compound	symmetry	case	theory	result
CaZrS₃ (calcium zirconium sulfide)	R3̄, #148	-	r²SCAN	volumetric mass density 3.15 g/cm³; cohesive energy (E_coh) 5.36 eV atom⁻¹
CdNi₄Zr	F4̄3m, #216	-	BEEF-vdW	E_f -0.35 eV atom⁻¹
Cu₂K₄STe₂ (111)	C2/c, #15	-	r²SCAN	surface formation energy 0.20 J/m^2
Ni4Ga3Te	R3m	-	r²SCAN	mean atomic volume 14.4 Å3/atom
As₃InSr₄Te	Pbam, #55	-	r2SCAN+rVV10	volumetric mass density 4.74 g/cm³; formation energy ΔEcp relative to the most competing phases 55 meV atom⁻¹; cohesive energy (E_coh) 3.79 eV atom⁻¹
CdNSc₂Y	P4/mmm, #123	-	r²SCAN	volumetric mass density 5.25 g/cm³; cohesive energy (E_coh) 4.66 eV atom⁻¹; DOS(EF) 0.386 per eV per atom
As₂MgO₆	C2/c, #15	start: r²SCAN	G0W0 from r2SCAN	minimum direct G0W0 band gap (r2SCAN starting point) 6.63 eV; minimum direct gap minus fundamental gap from G0W0 on top of r2SCAN 0.00 eV
IrZr (010)	Cmcm, #63	-	r²SCAN	vacuum work function 3.84 eV
InRh₁₂Sb₁₀Se₁₃ (101)	P1, #1	-	r²SCAN	r2SCAN molecular adsorption energy of H₂ -0.64 eV
HgRh₅Sn₆	P4/mmm, #123	-	r²SCAN	total magnetic moment per atom 0.00 Bohr magnetons per atom
BeCo₂Si	Fm3̄m, #225	-	PBEsol	computed energy band gap 0.00 eV
Cu2RhGeSe4	I-42m	-	HSE06	computed minimum direct band gap 0.74 eV; volumetric mass density 5.80 g/cm³; formation energy ΔEcp relative to the most competing phases 173 meV atom⁻¹